Compound, Space group, Case, Functional, Minimum B-V distance [Å], Minimum B-N distance [Å], Offset of the boron atom from the closest occupied vanadium site (perfect-crystal position) [Å], Distance from B to the nearest N vacancy [Å]
trigonal V2N, "P-31m, no. 162", "B_{i}, most stable site, B next to 6 V and 1 N, host N displaced off the lattice sites", r²SCAN, 2.00, 2.51, 1.88, 2.1